{"formula": "Co5CuAl6", "sg": "Cmmm", "case": "neutral Al vacancy (next to 6 Al, 6 Co and 2 Cu), 36-atom cell", "xc": "GGA-PBEsol", "largest shift of a host atom [Å]": 0.173}
{"formula": "F6K3Zn", "sg": "I4/m", "case": "neutral F self-interstitial (F(i)), calculated in a cell of 30 atoms", "xc": "r²SCAN", "largest shift of a host atom [Å]": 0.922}
{"formula": "Cd5S6Zn", "sg": "Pm", "case": "neutral Cd self-interstitial (Cd(i)), calculated in a cell of 24 atoms", "xc": "r²SCAN", "largest shift of a host atom [Å]": 0.354}
{"formula": "B4N3P", "sg": "Amm2", "case": "neutral antisite P on the B sublattice (P(B)) (next to 2 N), calculated in a cell of 64 atoms", "xc": "r²SCAN", "largest shift of a host atom [Å]": 0.369}